Simulation summary

Crystal; Space group; Case; Method; Remark; Result
C₅H₈NO₃PS; P2₁/c; under an applied pressure of 1.5 GPa; DD-r2SCANH; -; calculated VBM–CBM gap 5.3 eV
Sr3Au2Sn3Pb; P1; P1 order with 50% unlike pairs; HSEsol; -; N(E) within ~0.4 eV of EF 0.323 states/eV per atom
PS₂; C2/m; -; M08-HX; -; calculated VBM–CBM gap 3.1 eV
intermetallic CrPt₉Ag₂; P4/mmm; -; DFT (PBEsol); doubtful; magnetization M 0.2 μB per atom
potassium lithium chromium oxide (KLiCrO₄); I4̄; -; MGGAC; -; CBM effective mass 5.02 m_0
rhombohedral Sb2Te3; R-3m; +1.12% shear strain between [1-100] and [0001]; PET-MAD-S 1.6+D3(BJ) (machine-learned potential); -; "ΔE vs. the undeformed cell 0.255 meV per atom; shearing stress (τ) 0.220 GPa"
ilmenite cobalt(II) titanate; -; -; hybrid DFT (HSE06); not the ground state; magnetization M 0.0 μB per atom
ordered TaTe₀.₂₅S₁.₇₅; R3m; -; rev-vdW-DF2; -; volume per atom 21 Å³/atom
UAl2; Fd-3m; +1% uniaxial strain along [001]; CHGNet 0.3.0 (machine-learned potential); -; volume per atom 19 Å³/atom
LuC2; C2/m; -; hybrid DFT (HSE06); -; N(E) within ~0.2 eV of EF 0.062 states/eV per atom
C₄H₁₂F₄O₂S₂Sn₂; P1̄; under an applied pressure of 3 GPa; HSE06+D3(BJ); -; calculated Eg^dir 5.312 eV
SnTi₄SiC₂; P6̄m2; -1% strain applied along the [112̄0] axis; hybrid DFT (HSE06); -; volume per atom 14 Å³/atom
iridium pernitride (IrN₂); P2₁/c; +0.5% strain applied along the [010] axis; hybrid DFT (HSE06); -; CBM effective mass 1.43 m_0
intermetallic Mn₅Co; Amm2; -; PET-OMat-S (machine-learned potential); -; "isotropic shear modulus μ (Hill approximation) 108.7 GPa; Young's modulus (Voigt–Reuss–Hill average) 278.1 GPa; VRH Poisson's ratio 0.280; aggregate compressional wave velocity VP 6.376 km s⁻¹; transverse wave speed cT in a polycrystalline solid 3.525 km s⁻¹; θD from elastic constants 533.0 K"
lanthanum platinum palladium phosphide (La₂Pt₂Pd₂P₃); I4̄m2; -; DFT (r2SCAN); -; volume per atom 19 Å³/atom
half-Heusler NiYSb; -; (001) biaxial strain, ε = +1.6%; DFT (r2SCAN); doubtful: the gap is so narrow that the bands may be inverted; hole effective mass (harmonic mean over directions) 0.213 m_0